baddeleyite (zirconium(IV) oxide), chlorine dopant on an oxygen site adjacent to an yttrium dopant on a zirconium site, charge +1, spin 1/2, on the O site with 3 Zr at a mean 2.09 Å, about C1 symmetry, nucleus: Zr with 6 O at 2.02 to 2.30 Å and 1 Cl at 2.47 Å, 2.3 Å from the atom with the most spin; PBEsol on HSE06 geometries (remark: this charge is never the stable one; the isotropic part lacks core polarization); ⁹¹Zr anisotropic hyperfine coupling constant b (A∥ = a + 2b) -0.49 MHz